Computed values

Compound, Space group, Functional, Remark, Enthalpy of mixing ΔH_mix from the R-3m end members Sb2SSe2 and As2SSe2 [meV atom⁻¹]
monoclinic As3 S2 Sb1 Se4, Cm, r2SCAN+D3(BJ), doubtful: the cell and its end members may not have kept one structure, 4.759